Calculated properties

compound, symmetry, case, functional, remark, result
Hf3Zr4TiN8, P3m1, -, PET-OMAD-S (machine-learned potential), -, GH 145.6 GPa; polycrystalline Young's modulus (Hill) 362.9 GPa; elastic tensor component C11 443.7 GPa; elastic tensor component C12 150.1 GPa; elastic tensor component C13 122.1 GPa; elastic tensor component C33 472.2 GPa
AlInP2, I-42d, "zinc atom occupying an indium lattice site, 1/8 substitution", HSE06, doubtful: it includes the strain energy of another functional's geometry, substitution energy 1.3 eV
Ni3CoFe, R3m, -, PET-OMat-S (machine-learned potential), -, GH 88.87 GPa; polycrystalline Young's modulus (Hill) 227.6 GPa; elastic tensor component C11 316.6 GPa; elastic tensor component C12 122.5 GPa; elastic tensor component C13 79.65 GPa; elastic tensor component C33 359.3 GPa
AlB2PAs2, Imm2, "(100) facet, 7.0 Å slab", r2SCAN, -, surface energy per unit area 1.1 J/m^2
SnNiBa, P213, "(001) facet, 13.7 Å slab", PBEsol, doubtful: this method may have relaxed the cell to another structure than the given one, workfunction 3.2 eV
ScBaP2O8, P-3m1, "antimony atom occupying a phosphorus lattice site, 1/6 substitution", HSE06, doubtful: it includes the strain energy of another functional's geometry, substitution energy 5.9 eV
Cu4CdCaO6, Pmm2, -, r2SCAN, -, ΔHf -1.2 eV/atom
Pd2Te, -, "film with its surfaces parallel to the (001) planes, ≈12 Å thick, Pd → Ni substitution at the outermost Pd sites", SCAN+rVV10, -, workfunction 4.4 eV